Relaxed structures from a DFT study of these cases:
- an O vacancy with added F near the interface of orthorhombic Hf0.5Zr0.5O2(100) on amorphous SiO2
- an O vacancy near the interface of orthorhombic Hf0.5Zr0.5O2(100) on amorphous SiO2

They can include metastable forms and reference structures, such as a clean host or a free molecule. Learned potentials proposed many of the starting structures, and made any amorphous part.

A periodic cell (FHf25O173Si37Zr25, net moment 1 μB), relaxed in r2SCAN:
261
Lattice="11.3069 0 0 0.0483 11.343 0 0 0 25.8547" pbc="T T T"
O 2.881 5.981 0.113
O 9.68 7.982 0.056
O 11.167 10.262 0.057
O 6.741 1.032 0.218
O 9.312 1.873 0.246
O 4.941 7.614 0.215
O 7.269 8.802 0.249
O 0.376 6.823 0.283
O 4.845 4.044 0.389
O 2.429 10.917 0.363
Zr 2.265 1.879 0.914
Zr 9.161 4.118 0.897
Hf 1.112 5.038 0.972
Hf 3.544 9.274 1.027
Zr 11.261 8.6 1.232
Zr 4.63 5.781 1.272
Zr 6.827 10.598 1.315
Hf 6.002 2.805 1.357
Hf 10.426 0.622 1.455
Hf 8.207 7.328 1.45
F 4.21 1.572 1.715
O 10.988 3.628 1.767
O 6.589 6.132 1.779
O 8.79 10.794 1.76
O 1.857 8.461 1.873
O 0.909 1.088 2.448
O 7.707 3.323 2.422
O 2.074 3.379 2.434
O 5.258 10.124 2.423
O 9.024 5.518 2.478
O 3.149 5.595 2.62
O 4.159 7.92 2.647
O 9.872 7.945 2.606
O 11.016 10.248 2.705
O 6.366 1.102 2.765
O 5.252 4.042 2.947
O 0.672 6.146 2.905
O 7.428 8.837 2.878
O 2.993 10.798 3.032
O 9.768 1.644 3.117
Zr 0.251 2.871 3.619
Zr 7.106 5.173 3.617
Zr 2.42 7.346 3.62
Zr 4.595 0.459 3.735
Zr 9.247 9.726 3.735
Hf 7.917 1.841 4.033
Hf 3.444 4.101 4.008
Hf 10.262 6.321 4.013
Hf 5.651 8.569 3.963
Hf 1.246 10.901 3.987
O 3.518 2.015 4.422
O 10.343 4.241 4.508
O 5.774 6.544 4.469
O 1.241 8.821 4.494
O 8.058 11.132 4.519
O 0.514 1.298 5.029
O 7.291 3.569 5.085
O 2.753 5.831 5.109
O 9.555 8.12 5.075
O 5.075 10.324 5.062
O 1.688 3.57 5.225
O 8.511 5.823 5.248
O 3.918 8.108 5.259
O 10.705 10.405 5.284
O 6.17 1.293 5.369
O 4.676 4.26 5.719
O 0.192 6.544 5.695
O 6.977 8.816 5.653
O 2.512 11.114 5.701
O 9.164 2.019 5.756
Zr 2.315 1.831 6.288
Zr 9.107 4.081 6.31
Zr 4.578 6.36 6.273
Zr 0.068 8.645 6.272
Zr 6.869 10.894 6.319
Hf 10.374 0.655 6.621
Hf 1.365 5.155 6.649
Hf 8.13 7.433 6.597
Hf 3.643 9.688 6.635
Hf 5.867 2.905 6.668
O 6.436 6.239 7.106
O 1.922 8.58 7.134
O 4.142 1.751 7.186
O 10.96 3.987 7.162
O 8.693 10.851 7.176
O 0.841 1.146 7.601
O 7.631 3.447 7.744
O 3.142 5.675 7.695
O 9.896 7.969 7.652
O 5.405 10.249 7.673
O 11.041 10.237 7.838
O 2.001 3.411 7.94
O 8.783 5.706 7.86
O 4.28 7.998 7.871
O 6.538 1.172 7.998
O 0.751 6.283 8.339
O 7.513 8.592 8.32
O 9.773 1.773 8.429
O 5.24 3.972 8.428
O 3.066 10.831 8.385
Zr 6.946 5.242 8.925
Zr 2.507 7.448 8.887
Zr 9.224 9.759 8.901
Zr 4.752 0.664 8.976
Zr 0.185 2.911 8.961
Hf 10.214 6.446 9.19
Hf 1.22 10.848 9.155
Hf 5.704 8.729 9.301
Hf 7.937 1.954 9.368
Hf 3.425 4.066 9.354
O 5.699 6.635 9.69
O 1.211 8.788 9.656
O 10.309 4.379 9.826
O 3.531 1.994 9.994
O 8.291 11.3 9.979
O 0.634 1.237 10.119
O 9.61 8.181 10.245
O 2.729 5.85 10.269
O 5.156 10.487 10.273
O 7.301 3.73 10.432
O 8.414 6.006 10.416
O 10.719 10.407 10.377
O 1.603 3.572 10.637
O 3.896 8.231 10.556
O 6.192 1.482 10.65
O 7.03 8.976 10.946
O 11.318 6.574 11.026
O 4.661 4.322 11.063
O 2.262 10.86 11.135
O 9.17 2.234 11.159
Zr 2.185 1.578 11.527
Zr 9.047 4.311 11.511
Zr 4.461 6.431 11.464
Zr 0.149 8.695 11.461
Hf 10.005 0.441 11.683
Zr 6.751 10.988 11.7
Hf 8.248 7.591 11.849
Hf 1.239 5.296 11.868
Hf 5.91 3.074 12.128
O 6.395 6.411 12.169
O 1.844 8.254 12.304
Hf 3.367 9.537 12.321
O 10.874 4.024 12.525
O 0.278 1.511 12.626
O 8.479 11.138 12.61
O 3.013 5.839 12.855
O 9.902 8.218 12.896
O 3.484 1.015 12.976
O 8.79 5.844 13.013
O 10.992 10.365 12.962
O 5.18 10.413 13.111
O 6.096 1.297 13.163
O 7.457 3.843 13.247
O 4.625 7.78 13.199
O 1.902 3.307 13.279
Si 0.288 2.904 13.424
O 7.3 8.331 13.539
O 4.542 3.452 13.598
Si 6.118 7.279 13.584
Si 4.802 0.529 13.802
O 0.8 5.886 13.792
Si 10.347 9.314 14.032
Si 7.821 5.187 14.163
O 2.712 9.895 14.185
Si 2.278 6.154 14.344
Si 3.167 3.538 14.4
O 6.502 6.065 14.634
O 0.314 8.748 14.835
O 11.046 2.72 14.882
O 9.21 9.627 15.139
O 2.889 4.913 15.196
O 2.544 7.473 15.213
Si 1.885 8.96 15.194
O 4.754 0.683 15.429
O 2.856 2.371 15.485
O 8.704 4.992 15.499
O 0.364 0.306 15.966
Si 11.074 1.783 16.198
Si 4.089 1.841 16.384
O 9.53 7.365 16.453
O 9.521 1.592 16.599
O 5.054 3.153 16.559
Si 9.223 8.956 16.629
Si 9.421 5.778 16.734
O 1.796 9.579 16.712
O 10.818 5.023 17.064
Si 0.549 10.517 17.148
O 0.561 2.641 17.315
O 7.498 3.063 17.348
O 7.796 9.149 17.424
O 10.456 9.7 17.398
Si 6.037 3.566 17.777
O 3.647 1.408 17.888
Si 8.714 2.166 17.87
Si 11.1 3.816 18.126
O 8.635 5.569 18.115
O 6.092 5.143 18.174
O 0.784 0.031 18.497
O 8.118 0.918 18.69
O 9.751 3.096 18.713
Si 7.091 8.908 18.893
Si 7.341 5.801 19.015
O 5.559 2.717 19.068
O 5.477 9.061 19.173
O 0.686 4.328 19.343
O 7.319 7.374 19.301
Si 4.233 1.838 19.358
O 1.315 6.899 19.683
O 7.811 9.938 19.91
Si 8.46 0.043 19.998
O 0.597 9.378 20.019
Si 0.327 10.953 19.975
O 4.657 0.505 20.14
O 10.08 11.224 20.158
O 3.292 2.658 20.412
O 7.487 5.047 20.43
Si 1.171 5.441 20.377
O 3.111 8.731 20.423
Si 1.573 8.242 20.558
Si 4.719 8.789 20.604
O 2.626 5.094 20.957
O 1.024 0.432 21.131
O 5.088 4.362 21.206
O 7.956 0.864 21.27
O 5.226 7.431 21.334
Si 3.578 3.906 21.444
O 0.165 5.555 21.646
Si 4.679 0.14 21.723
Si 6.594 4.605 21.7
O 5.111 9.926 21.698
O 1.066 7.971 22.079
O 7.227 3.244 22.274
O 3.263 0.351 22.416
Si 7.218 1.648 22.433
O 5.714 1.073 22.539
Si 1.696 0.631 22.571
O 6.519 5.757 22.838
Si 0.447 6.652 22.815
Si 5.484 7.007 22.88
O 3.404 3.665 23.045
O 1.425 2.119 23.151
O 4.099 6.66 23.62
O 10.406 6.82 23.681
O 6.178 8.206 23.74
O 1.186 10.909 23.672
O 8.049 1.358 23.795
O 1.621 6.214 23.818
Si 2.525 2.85 24.137
Si 2.836 6.932 24.628
O 3.302 1.737 25.004
O 2.684 8.463 25.13
Si 7.909 1.861 25.296
Si 10.192 6.474 25.268
Si 5.89 8.64 25.253
Si 1.114 11.07 25.262
O 1.841 3.582 25.477
O 10.722 4.839 25.526
O 5.217 10.07 25.644
O 7.415 3.373 25.651
O 0.567 1.218 25.759
O 8.642 5.894 25.762

A periodic cell (FHf25O173Si37Zr25, charge +1), relaxed in r2SCAN:
261
Lattice="11.3069 0 0 0.0483 11.343 0 0 0 25.8547" pbc="T T T"
O 9.67 8.003 0.007
O 11.149 10.287 0.035
O 2.87 6.011 0.146
O 6.718 1.091 0.174
O 4.932 7.662 0.23
O 9.295 1.896 0.274
O 0.347 6.816 0.299
O 7.249 8.853 0.258
O 4.852 4.095 0.417
O 2.408 10.934 0.358
Zr 2.268 1.88 0.904
Zr 9.145 4.139 0.938
Hf 1.101 5.025 0.95
Hf 3.526 9.298 1.04
Zr 11.277 8.622 1.195
Hf 6.001 2.834 1.346
Zr 4.637 5.841 1.286
Zr 6.81 10.693 1.273
Hf 10.419 0.614 1.448
Hf 8.223 7.395 1.392
F 4.218 1.589 1.707
O 8.762 10.766 1.749
O 10.946 3.679 1.806
O 6.594 6.173 1.837
O 1.847 8.466 1.888
O 0.902 1.092 2.441
O 7.712 3.337 2.423
O 2.057 3.393 2.419
O 5.329 10.113 2.445
O 8.904 5.614 2.569
O 9.903 7.933 2.559
O 6.374 1.11 2.734
O 3.201 5.595 2.655
O 4.152 7.939 2.653
O 11.011 10.245 2.691
O 0.697 6.124 2.914
O 5.291 4.017 2.99
O 7.477 8.654 2.96
O 3.013 10.787 3.001
O 9.765 1.634 3.109
Zr 0.258 2.862 3.625
Zr 2.428 7.341 3.634
Zr 4.609 0.459 3.735
Zr 7.066 5.123 3.657
Zr 9.255 9.69 3.741
Hf 7.928 1.811 4.03
Hf 3.439 4.092 4.023
Hf 10.307 6.305 4.016
Hf 5.656 8.574 3.968
Hf 1.254 10.889 3.976
O 3.515 2.003 4.409
O 10.331 4.242 4.501
O 5.813 6.526 4.45
O 1.249 8.815 4.494
O 8.045 11.1 4.491
O 0.512 1.284 5.021
O 7.285 3.553 5.054
O 2.754 5.821 5.123
O 9.572 8.091 5.059
O 5.065 10.32 5.064
O 1.685 3.558 5.218
O 8.471 5.828 5.212
O 3.942 8.083 5.263
O 10.704 10.39 5.273
O 6.174 1.281 5.353
O 9.157 2.01 5.747
O 4.684 4.253 5.714
O 0.196 6.53 5.703
O 6.97 8.809 5.666
O 2.511 11.1 5.685
Zr 2.309 1.812 6.292
Zr 9.105 4.082 6.31
Zr 4.571 6.349 6.302
Zr 0.071 8.639 6.283
Zr 6.864 10.882 6.326
Hf 10.37 0.643 6.623
Hf 8.125 7.425 6.605
Hf 3.642 9.678 6.641
Hf 5.855 2.882 6.678
Hf 1.367 5.14 6.665
O 10.952 3.972 7.15
O 6.434 6.23 7.099
O 1.925 8.563 7.128
O 4.138 1.735 7.176
O 8.692 10.835 7.162
O 0.84 1.133 7.596
O 9.897 7.957 7.645
O 7.627 3.434 7.722
O 3.148 5.661 7.7
O 5.405 10.234 7.675
O 8.784 5.692 7.843
O 11.039 10.228 7.834
O 1.996 3.4 7.936
O 4.278 7.982 7.869
O 6.531 1.161 7.989
O 0.753 6.266 8.34
O 7.514 8.574 8.318
O 9.769 1.758 8.417
O 5.237 3.952 8.423
O 3.062 10.819 8.375
Zr 6.945 5.225 8.929
Zr 2.507 7.438 8.901
Zr 9.221 9.746 8.906
Zr 4.752 0.648 8.987
Zr 0.181 2.896 8.966
Hf 10.213 6.431 9.193
Hf 1.219 10.835 9.162
Hf 5.704 8.713 9.309
Hf 7.937 1.936 9.369
Hf 3.423 4.047 9.368
O 1.205 8.777 9.649
O 5.698 6.616 9.681
O 10.306 4.365 9.817
O 3.525 1.976 9.988
O 8.279 11.284 9.962
O 0.626 1.225 10.119
O 9.609 8.168 10.239
O 2.726 5.835 10.269
O 5.147 10.472 10.275
O 7.303 3.714 10.421
O 8.413 5.991 10.408
O 10.714 10.395 10.376
O 3.895 8.213 10.546
O 6.188 1.466 10.645
O 1.603 3.557 10.634
O 7.03 8.964 10.938
O 11.314 6.559 11.023
O 9.171 2.218 11.149
O 4.662 4.307 11.058
O 2.257 10.847 11.13
Zr 2.182 1.563 11.536
Zr 9.044 4.296 11.512
Zr 4.456 6.417 11.467
Zr 0.146 8.682 11.466
Hf 10.015 0.43 11.689
Zr 6.748 10.974 11.705
Hf 8.247 7.577 11.85
Hf 1.236 5.283 11.874
Hf 5.908 3.06 12.138
O 6.391 6.404 12.161
O 1.847 8.237 12.289
Hf 3.368 9.527 12.328
O 10.872 4.008 12.52
O 0.28 1.499 12.629
O 8.479 11.126 12.598
O 3.013 5.824 12.855
O 9.899 8.208 12.893
O 3.487 0.997 12.972
O 8.787 5.831 13.006
O 10.993 10.349 12.961
O 5.183 10.4 13.115
O 6.097 1.283 13.162
O 7.458 3.834 13.242
O 4.622 7.774 13.19
O 1.902 3.295 13.278
Si 0.287 2.893 13.429
O 7.297 8.324 13.53
O 4.538 3.438 13.594
Si 6.115 7.272 13.58
Si 4.804 0.516 13.809
O 0.8 5.873 13.791
Si 10.346 9.301 14.036
Si 7.82 5.179 14.165
O 2.706 9.881 14.178
Si 2.279 6.14 14.347
Si 3.165 3.523 14.405
O 6.497 6.056 14.625
O 0.316 8.728 14.827
O 11.041 2.709 14.883
O 9.21 9.622 15.139
O 2.888 4.899 15.197
O 2.549 7.462 15.207
Si 1.883 8.946 15.194
O 4.758 0.677 15.432
O 2.856 2.354 15.485
O 8.701 4.991 15.499
O 0.363 0.299 15.969
Si 11.068 1.774 16.203
Si 4.092 1.836 16.389
O 9.523 7.365 16.449
O 9.514 1.583 16.599
O 5.048 3.155 16.555
Si 9.22 8.955 16.634
Si 9.418 5.779 16.737
O 1.796 9.567 16.706
O 10.814 5.019 17.059
Si 0.553 10.507 17.148
O 0.555 2.635 17.318
O 7.494 3.074 17.331
O 7.795 9.156 17.43
O 10.46 9.693 17.398
Si 6.035 3.578 17.769
O 3.656 1.403 17.894
Si 8.702 2.17 17.863
Si 11.092 3.813 18.123
O 8.635 5.577 18.119
O 6.093 5.153 18.168
O 0.807 0.008 18.498
O 8.09 0.931 18.683
O 9.741 3.097 18.707
Si 7.088 8.92 18.899
Si 7.338 5.813 19.015
O 5.56 2.735 19.066
O 5.474 9.077 19.184
O 0.679 4.33 19.339
O 7.31 7.384 19.304
Si 4.242 1.847 19.359
O 1.292 6.91 19.686
O 7.812 9.951 19.915
Si 8.454 0.061 19.988
Si 0.322 10.961 19.973
O 0.565 9.384 20.067
O 10.078 11.262 20.129
O 4.682 0.526 20.154
O 3.293 2.666 20.41
O 7.482 5.066 20.436
Si 1.165 5.445 20.368
O 3.096 8.745 20.415
Si 1.562 8.247 20.565
Si 4.703 8.804 20.606
O 2.624 5.108 20.946
O 1.022 0.453 21.121
O 5.083 4.384 21.203
O 7.962 0.885 21.265
O 5.202 7.446 21.345
Si 3.575 3.921 21.432
Si 4.686 0.156 21.733
Si 6.586 4.626 21.701
O 0.171 5.541 21.651
O 5.086 9.934 21.711
O 1.087 7.954 22.096
O 7.211 3.263 22.282
O 3.267 0.39 22.418
Si 7.224 1.666 22.427
Si 1.696 0.652 22.555
O 5.732 1.066 22.564
O 6.502 5.775 22.848
Si 0.451 6.637 22.815
Si 5.469 7.026 22.887
O 3.4 3.683 23.039
O 1.417 2.133 23.154
O 4.088 6.688 23.649
O 10.401 6.799 23.674
O 1.185 10.928 23.658
O 8.079 1.398 23.786
O 6.167 8.227 23.752
O 1.605 6.208 23.853
Si 2.524 2.864 24.124
Si 2.819 6.947 24.645
O 3.305 1.759 25.004
O 2.65 8.477 25.158
Si 1.1 11.095 25.242
Si 7.919 1.91 25.277
Si 10.19 6.471 25.258
Si 5.869 8.685 25.251
O 1.837 3.592 25.473
O 10.7 4.828 25.527
O 5.196 10.114 25.646
O 7.43 3.419 25.652
O 0.553 1.239 25.758
O 8.644 5.905 25.801

A periodic cell (FHf25O173Si37Zr25, charge +1), relaxed in HSE06:
261
Lattice="11.3069 0 0 0.0483 11.343 0 0 0 25.8547" pbc="T T T"
O 9.684 7.999 0.031
O 11.176 10.27 0.063
O 6.743 1.093 0.201
O 2.887 6.007 0.154
O 9.312 1.905 0.282
O 0.361 6.821 0.313
O 4.952 7.664 0.251
O 7.262 8.865 0.273
O 4.89 4.125 0.428
O 2.424 10.943 0.372
Zr 2.264 1.874 0.913
Zr 9.156 4.146 0.957
Hf 1.113 5.029 0.97
Hf 3.538 9.3 1.055
Zr 11.285 8.61 1.221
Zr 4.647 5.848 1.301
Zr 6.816 10.694 1.292
Hf 6.013 2.846 1.358
Hf 8.227 7.398 1.407
Hf 10.422 0.607 1.457
F 4.214 1.624 1.717
O 10.945 3.713 1.839
O 8.759 10.779 1.772
O 6.593 6.191 1.868
O 1.852 8.49 1.91
O 0.899 1.099 2.446
O 2.05 3.389 2.427
O 7.718 3.35 2.435
O 5.337 10.124 2.46
O 8.899 5.621 2.587
O 9.902 7.941 2.574
O 6.37 1.118 2.747
O 3.2 5.6 2.654
O 4.149 7.945 2.668
O 11.005 10.245 2.705
O 0.708 6.161 2.924
O 5.301 4.043 2.995
O 7.487 8.678 2.965
O 3.025 10.819 3.013
O 9.776 1.65 3.11
Zr 0.256 2.86 3.631
Zr 2.43 7.343 3.64
Zr 4.613 0.463 3.746
Zr 7.068 5.129 3.668
Zr 9.257 9.692 3.752
Hf 7.936 1.815 4.039
Hf 3.444 4.098 4.027
Hf 10.311 6.309 4.028
Hf 5.663 8.579 3.979
Hf 1.261 10.89 3.983
O 3.544 2.016 4.427
O 10.356 4.254 4.52
O 5.836 6.538 4.47
O 1.274 8.824 4.513
O 8.071 11.111 4.509
O 0.526 1.287 5.018
O 7.297 3.561 5.056
O 2.764 5.828 5.12
O 9.581 8.098 5.065
O 5.075 10.33 5.067
O 1.697 3.556 5.221
O 8.484 5.827 5.222
O 3.96 8.083 5.275
O 10.717 10.388 5.279
O 6.194 1.281 5.364
O 9.176 2.031 5.745
O 4.697 4.276 5.712
O 0.21 6.552 5.704
O 6.988 8.831 5.665
O 2.527 11.12 5.683
Zr 2.315 1.814 6.29
Zr 9.111 4.086 6.313
Zr 4.576 6.351 6.305
Zr 0.077 8.643 6.285
Zr 6.872 10.884 6.329
Hf 10.373 0.647 6.624
Hf 8.128 7.433 6.61
Hf 3.645 9.683 6.643
Hf 5.857 2.889 6.68
Hf 1.369 5.147 6.664
O 6.431 6.255 7.111
O 1.922 8.589 7.14
O 4.135 1.761 7.185
O 10.95 3.999 7.162
O 8.691 10.857 7.177
O 0.842 1.147 7.583
O 9.902 7.969 7.645
O 7.63 3.447 7.716
O 3.147 5.678 7.691
O 5.409 10.246 7.666
O 8.777 5.703 7.844
O 11.037 10.237 7.833
O 1.991 3.413 7.933
O 4.27 7.994 7.876
O 6.524 1.173 7.992
O 0.762 6.287 8.333
O 7.526 8.6 8.313
O 9.782 1.78 8.41
O 5.247 3.978 8.415
O 3.072 10.842 8.367
Zr 6.946 5.232 8.924
Zr 2.504 7.444 8.897
Zr 9.232 9.751 8.901
Zr 4.75 0.654 8.978
Zr 0.186 2.901 8.957
Hf 10.218 6.431 9.19
Hf 1.228 10.835 9.161
Hf 5.711 8.72 9.303
Hf 7.942 1.941 9.364
Hf 3.428 4.048 9.363
O 5.716 6.628 9.683
O 1.218 8.784 9.656
O 10.325 4.372 9.823
O 3.544 1.985 9.995
O 8.315 11.297 9.969
O 0.647 1.235 10.097
O 9.611 8.174 10.231
O 2.739 5.843 10.255
O 5.17 10.486 10.253
O 7.314 3.724 10.408
O 8.424 5.989 10.401
O 10.726 10.395 10.37
O 3.902 8.216 10.544
O 6.206 1.47 10.637
O 1.617 3.559 10.624
O 7.037 8.983 10.933
O 4.674 4.327 11.044
O 11.325 6.573 11.009
O 9.172 2.232 11.138
O 2.274 10.865 11.118
Zr 2.18 1.566 11.522
Zr 9.048 4.298 11.501
Zr 4.461 6.424 11.452
Zr 0.134 8.683 11.457
Hf 9.991 0.43 11.675
Zr 6.74 10.985 11.696
Hf 8.24 7.58 11.839
Hf 1.236 5.283 11.861
Hf 5.909 3.068 12.123
O 6.388 6.413 12.15
O 1.827 8.261 12.283
Hf 3.356 9.524 12.328
O 10.87 4.01 12.514
O 0.278 1.505 12.598
O 8.456 11.152 12.594
O 3.01 5.84 12.832
O 9.895 8.209 12.882
O 10.963 10.351 12.947
O 3.468 1.008 12.968
O 8.783 5.831 12.988
O 6.079 1.292 13.141
O 5.17 10.419 13.09
O 7.457 3.843 13.225
O 4.622 7.773 13.174
O 1.894 3.297 13.271
Si 0.282 2.888 13.415
O 7.292 8.323 13.518
O 4.528 3.44 13.569
Si 6.112 7.274 13.567
Si 4.788 0.531 13.792
O 0.807 5.871 13.772
Si 10.335 9.301 14.027
Si 7.817 5.187 14.148
O 2.707 9.88 14.18
Si 2.28 6.147 14.326
Si 3.164 3.53 14.388
O 6.492 6.058 14.607
O 0.309 8.742 14.815
O 11.032 2.686 14.863
O 9.203 9.614 15.135
O 2.897 4.91 15.171
O 2.535 7.465 15.195
Si 1.874 8.95 15.188
O 4.753 0.689 15.415
O 2.863 2.372 15.478
O 8.69 5.011 15.487
O 0.35 0.307 15.987
Si 11.052 1.78 16.201
Si 4.095 1.845 16.377
O 5.053 3.159 16.546
O 9.513 7.371 16.457
O 9.5 1.597 16.6
Si 9.213 8.959 16.634
Si 9.401 5.787 16.734
O 1.783 9.569 16.699
O 10.793 5.029 17.061
Si 0.545 10.508 17.152
O 0.535 2.652 17.308
O 7.484 3.074 17.342
O 7.792 9.164 17.434
O 10.453 9.694 17.393
Si 6.027 3.585 17.765
O 3.659 1.411 17.881
Si 8.695 2.176 17.869
Si 11.076 3.824 18.121
O 8.614 5.582 18.113
O 6.081 5.16 18.162
O 0.849 11.341 18.509
O 8.099 0.94 18.702
O 9.731 3.106 18.707
Si 7.081 8.927 18.9
Si 7.321 5.82 19.01
O 5.542 2.752 19.06
O 5.469 9.079 19.192
Si 4.232 1.857 19.349
O 0.655 4.337 19.343
O 7.3 7.39 19.297
O 1.28 6.902 19.693
O 7.799 9.96 19.915
Si 8.456 0.061 20
Si 0.319 10.948 19.982
O 4.672 0.54 20.148
O 0.569 9.375 20.066
O 10.075 11.239 20.136
O 3.284 2.671 20.4
O 7.455 5.076 20.432
Si 1.154 5.44 20.375
O 3.093 8.72 20.415
Si 1.557 8.236 20.568
Si 4.696 8.806 20.611
O 2.617 5.1 20.936
O 1.007 0.431 21.143
O 5.07 4.372 21.237
O 7.982 0.883 21.284
Si 3.559 3.913 21.434
O 5.207 7.463 21.365
Si 4.676 0.171 21.725
Si 6.578 4.628 21.705
O 0.179 5.537 21.671
O 5.056 9.947 21.707
O 1.075 7.953 22.095
O 7.215 3.266 22.272
O 3.262 0.423 22.414
Si 7.228 1.671 22.43
O 5.738 1.067 22.549
Si 1.688 0.643 22.57
O 6.504 5.781 22.847
Si 0.456 6.64 22.828
Si 5.479 7.036 22.901
O 3.353 3.671 23.035
O 1.386 2.115 23.178
O 4.104 6.698 23.668
O 10.411 6.793 23.695
O 1.207 10.912 23.68
O 8.068 1.413 23.8
O 6.177 8.232 23.77
O 1.62 6.234 23.861
Si 2.495 2.856 24.134
Si 2.836 6.953 24.662
O 3.287 1.765 25.016
O 2.675 8.478 25.183
Si 7.933 1.916 25.293
Si 10.203 6.472 25.28
Si 5.883 8.688 25.27
Si 1.116 11.085 25.261
O 1.826 3.584 25.492
O 10.707 4.836 25.556
O 7.449 3.422 25.675
O 5.213 10.114 25.672
O 0.558 1.223 25.773
O 8.659 5.905 25.829
